With PBEsol ΔSCF on r²SCAN+rVV10 geometries, we obtain for a surface Ru atom (bonded to 9 Ru, and to Br of the adsorbate; level with the adsorbate-free surface's top heavy atom; one of 3 alike) beside reacted HBr (split into Br (on Ru) and H (on Ru)) on clean (0001) surface of ruthenium (surface coverage 0.99 nm⁻²) (remark: other products may be lower) a core-level Ru 3d5/2 binding energy (from the Fermi level, calibrated to one measured line) of 279.71 eV and a core-level Ru 3d5/2 binding-energy shift (relative to the substrate's own line) of -0.29 eV.